DFT results

DFT (r2SCAN) gives Ba5Sr2MgZn2 in P4/mbm a mean net atomic charge of Sr from Bader analysis of 0.25 e.

r2SCAN with HSE06 band edges gives substitutional Al on the Hf site in ordered Hf0.5Ti0.5O2 in P-1 (in the growth that favours it most) a ΔE_f(q = +3) with the Fermi energy at the VBM of 0.03 eV, a ΔE_f(q = +2) with the Fermi energy at the VBM of 0.09 eV, a ΔE_f(q = +1) with the Fermi energy at the VBM of 0.94 eV, a ΔE_f(q = 0) with the Fermi energy at the VBM of 2.53 eV and a ΔE_f(q = -1) with the Fermi energy at the VBM of 3.44 eV.

DFT (r2SCAN) predicts that Gd3Ni2Hg2 in Cmmm has an electric field gradient V_zz at Hg of -12.4 ×10²¹ V/m² and an asymmetry parameter of the electric field gradient at Hg of 0.31.

DFT (r2SCAN) predicts that Pd14PtZn in P4/mmm has an electric field gradient V_zz at Pt of 2.05 ×10²¹ V/m² and an asymmetry parameter of the electric field gradient at Pt of 0.00.

DFT (r2SCAN) gives the 193Ir Mössbauer spectrum of IrZnGe in P4/nmm a Mössbauer quadrupole splitting of iridium of 0.42 mm/s, an electric field gradient V_zz at Ir of 2.74 ×10²¹ V/m² and an asymmetry parameter of the electric field gradient at Ir of 0.00.

r2SCAN+rVV10 predicts that K2AuInI6 in R3 has an electric field gradient V_zz at Au of 42.8 ×10²¹ V/m², an asymmetry parameter of the electric field gradient at Au of 0.00, an absolute value of eQV_zz/h at the gold nucleus of 566 MHz and a highest nuclear quadrupole resonance frequency of gold of 283 MHz.

DFT (r2SCAN) predicts that Ag2HgSiSeS3 in Cm has a root mean square displacement (RMSD) of Si along the crystallographic a axis at 298 K of 0.102 Å, a u_rms(Si) along b at 298 K of 0.103 Å, a u_rms of Si along c at 298 K of 0.108 Å, a root mean square displacement (RMSD) of Se along the crystallographic a axis at 298 K of 0.117 Å, a u_rms(Se) along b at 298 K of 0.192 Å and a u_rms of Se along c at 298 K of 0.137 Å.

r2SCAN with spin–orbit coupling predicts that V2WMn3 in P4/mmm has an orbital moment of W for c-axis magnetisation of 0.008 μB and an orbital moment per W atom (M ∥ a) of 0.019 μB.